Computed values

[r2SCAN+rVV10] fcc Au(100)/hexagonal CuScO2(10-10) interface (remark: this method failed a lab check: work of separation): work of separation = 0.96 J/m²
[r2SCAN+rVV10] TiN(001) in contact with Co-terminated CoSi(111): work of separation = 2.29 J/m², work of adhesion (at most twice the metal's surface energy) = 2.29 J/m², contact angle = 74 degrees, spacing = 1.72 Å
[r2SCAN+rVV10] rhombohedral PtTe(0001)/orthorhombic SrCaGe(100) interface (remark: this method failed a lab check: work of separation): work of separation = 0.93 J/m²
[r2SCAN+rVV10] monoclinic Lu2WO6(101)/orthorhombic Si2N2O(110) interface: work of separation = 2.50 J/m², shortest distance across = 1.64 Å, interface dipole = -0.81 eV
[r2SCAN+rVV10] Ag(111) in contact with LaAlO3(10−14) (remark: this method failed a lab check: a work of adhesion's change between two substrates): work of separation = 0.77 J/m², work of adhesion (at most twice the metal's surface energy) = 0.77 J/m², contact angle = 112 degrees
[r2SCAN+rVV10] Nb(110) on MoO3(100) (molybdite structure) (remark: this method failed its lab check): work of separation = 3.42 J/m², work of adhesion (at most twice the metal's surface energy) = 3.42 J/m², contact angle = 68 degrees
[r2SCAN+rVV10] cubic Li2Se(111)/rhombohedral Bi2Te2Se(0001) interface: work of separation = 0.28 J/m², shortest distance across = 2.91 Å, interface dipole = -0.11 eV
[r2SCAN+rVV10] rhombohedral ZnSnO3(11-20)/cubic GaN(110) interface: work of separation = 3.37 J/m², shortest distance across = 1.83 Å, interface dipole = 0.61 eV
[r2SCAN+rVV10] orthorhombic BaSiN2(010)/α-BiNbO4(010) interface: work of separation = 1.05 J/m², shortest distance across = 2.17 Å, interface dipole = -1.75 eV
[r2SCAN+rVV10] Ia-3 Dy2O3(110) on Fm-3m PbS(100): work of separation = 0.81 J/m², shortest distance across = 2.31 Å, interface dipole = -1.22 eV
[r2SCAN+rVV10] chalcopyrite CuBS2(110)/hexagonal WS2(0001) interface: work of separation = 0.27 J/m², shortest distance across = 3.25 Å, interface dipole = -0.10 eV
[r2SCAN+rVV10] orthorhombic Y3TaO7(110)/rhombohedral SnSb2Te4(0001) interface: work of separation = 0.41 J/m², shortest distance across = 2.66 Å, interface dipole = 0.20 eV